Formula  Space group  System  Functional  Remark  EA [eV]
ordered Mg0.5Cd0.5S0.5Se0.5(11-20) surface  P3m1  4.2 Å thick film  mBEEF  -  3.46
ordered In0.4Al0.6N(100) surface  C2  3.6 Å thick film  r²SCAN  -  4.39
Sr3CoC3N3  P63/m  (0001) surface, 10.7 Å film  r²SCAN  -  1.63
Ge2ZrF8  C2/m  nanosheet, number of layers: 1  LDA  -  2.74
SnAu2F8  -  mercury substitutional on gold (HgAu) in a sheet, 1 out of 6  HSE12s  -  7.60
Pd2GeO6  -  neutral vacancy on the oxygen sublattice (VO) (next to 3 Pd) in a sheet, supercell of 27 atoms  HSE06  doubtful  6.85
Rb2NaCrF6  Fm-3m  (110) surface, 5.9 Å film  HSE06  -  1.65
AsP  P2_1/m  nanosheet, number of layers: 1  r2SCAN+D3(BJ)  -  4.03
ordered Sn0.4Ge0.6Se0.8Te0.2(010) surface  Cm  8.2 Å thick film  PBEsol  -  4.10
Na2ZnSiSe4  I-4  (100) surface, 10.0 Å film  PBEsol  -  3.50
BaBi2O6  P-31m  (11-20) surface, 5.6 Å film  N12-SX  -  5.26
NaBaAgSnSe4(100) surface  I-4  11.1 Å thick film  PBEsol  -  4.18
KTaO3 (potassium tantalate)  R-3  (11-20) facet, 5.4 Å thick film  rev-vdW-DF2  -  1.94
ordered GaP0.2As0.8(100) surface  Imm2  6.0 Å thick film  LDA  -  5.05
ordered Cd0.25Zn0.75Se0.5Te0.5(11-20) surface  P3m1  6.3 Å thick film  PBEsol  -  3.64
HfSnSe4  P2_1/m  nanosheet, 2-layer slab  HSE06+D3  -  5.05
YMoN3(010) surface  P2_1/m  7.3 Å thick film  PBEsol  -  3.08
P2WO8  P-3m1  nanosheet, 2-layer slab  rVV10  -  8.06
LaScO3  P21/m  (001) surface, 12.8 Å film  LDA  -  2.21
BiSF  -  O substituting for S in a sheet, 8.33% O  MS0  doubtful  5.03
Sc2Se3 (scandium(III) selenide)  -  lead substitutional on scandium (PbSc) in a sheet, 1 out of 14  PBEsol  doubtful  6.04
BaBi2O4  C2/m  sheet, 1 layer  HISS+SOC  -  1.33
ZrTeSe4  P2/m  nanosheet, number of layers: 1  r²SCAN  -  4.66
Sr2AuSb(110) surface  Fm-3m  5.5 Å thick film  HSE06  -  2.53